First-principles data

formula	space group	method	formation energy [eV/atom]
tetragonal Sc5GaGe2	I4/mcm	r²SCAN	-0.75
Y3Ni2CuAl3	P-62m	r²SCAN	-0.54
Bi4Cu4Se9	Pnma	r²SCAN	-0.31
trigonal Sr6RhPt	P-31c	r²SCAN	-0.38
Cr2MnCo5	I4/mmm	r²SCAN	0.11
tetragonal Sr2AlO3Cl	P4/nmm	r²SCAN	-3.14
hexagonal Mn4NiAuN2	P-6m2	r²SCAN	-0.39
cubic Fr2AgScCl6	Fm-3m	r2SCAN+rVV10	-2.15
monoclinic Dy5(BO3)2F9	C2/c	r²SCAN	-4.01
hexagonal YPd2Al	P63/mmc	r²SCAN	-0.96
hexagonal MoOs3	P63/mmc	r²SCAN	-0.05
hexagonal Rb3AuPo	P63/m	r2SCAN+rVV10	-0.73
monoclinic C8H10I2	C2/c	r2SCAN+rVV10	0.02
tetragonal Co2NiZnN	P4/mmm	r²SCAN	-0.09
rhombohedral Na4NiF6	R-3c	r2SCAN+U	-2.77
tetragonal Li2BeGeSe4	I-4	r²SCAN	-0.93